Computed values

PBE gives a (010) slab of SnGeN2 in Ima2, orthorhombic (7.8 Å film) an IP of 4.63 eV.